Simulation summary

| Compound | Space group | System | Method | Result |
|---|---|---|---|---|
| Ba2Mg2As2Se | R-3m | - | r2SCAN | crystallographic density D_x 4.41 g/cm3; energy relative to the most stable decomposition products 7 meV atom⁻¹; E_coh per atom 3.75 eV/atom |
| Zr₁₂Sn₂TcSiO₃₂ | No. 42 | - | r2SCAN | crystallographic density D_x 6.12 g/cm3; energy relative to the most stable decomposition products 66 meV atom⁻¹; E_coh per atom 6.95 eV/atom |
| Ba₄Y₂Cu₅FeO₁₄ | No. 65 | - | r2SCAN | crystallographic density D_x 6.36 g/cm3; energy relative to the most stable decomposition products 21 meV atom⁻¹; E_coh per atom 5.23 eV/atom; DOS at the Fermi level 0.14 per eV per atom |
| Mg₁₆TcSb₇N₂₄ | No. 6 | spin polarization neglected | r2SCANh | crystallographic density D_x 4.35 g/cm3 |